First-principles data

Within HISS + transition-state theory with r2SCAN prefactors, oxygen vacancy (V_O) in amorphous indium gallium oxide with In:Ga = 1:1 (sample #4, 180 atoms) (remark: a learned potential made the glass; not checked against measurements; corrected for the glass's own relaxation) is found to have a log10 of the diffusivity's Arrhenius prefactor in cm²/s (charge +2, 100 to 400 °C) of 0.3.

Within r2SCAN + transition-state theory, H at an interstitial site in amorphous In-Zn oxide (In:Zn = 2:1 at. ratio) (sample #3, 168 atoms) (remark: a learned potential made the glass; the activation energy is too high, to judge by measurements) is found to have a log10 of the diffusivity's Arrhenius prefactor in cm²/s (charge +1, 100 to 400 °C) of -1.5.

interstitial H in amorphous In-Zn oxide (In:Zn = 5:1) (174-atom sample no. 3) was studied in HISS + transition-state theory with r2SCAN prefactors (remark: a learned potential made the glass; the activation energy is too high, to judge by measurements; corrected for the glass's own relaxation), where its log10 of the diffusivity's Arrhenius prefactor in cm²/s (charge +1, 100 to 400 °C) equals -1.5.

interstitial H in amorphous InGaZnO4 of low density (5.24 g/cm³) (168-atom sample no. 1) was studied in HISS + transition-state theory with r2SCAN prefactors (remark: a learned potential made the glass; the activation energy is too high, to judge by measurements), where its log10 of the diffusivity's Arrhenius prefactor in cm²/s (charge +1, 100 to 400 °C) equals -0.6.

H interstitial in amorphous In-Ga-Zn-O (In:Ga:Zn = 4:1:1) (sample #1, 174 atoms) was studied in DD-PBE0 + transition-state theory with r2SCAN prefactors (remark: a learned potential made the glass; the activation energy is too high, to judge by measurements), where its log10 of the diffusivity's Arrhenius prefactor in cm²/s (charge +1, 100 to 400 °C) equals -0.9.

H at an interstitial site in amorphous In-Zn oxide (In:Zn = 1:3 at. ratio) (sample #4, 153 atoms) was studied in HISS + transition-state theory with r2SCAN prefactors (remark: a learned potential made the glass; the activation energy is too high, to judge by measurements), where its log10 of the diffusivity's Arrhenius prefactor in cm²/s (charge +1, 100 to 400 °C) equals -1.0.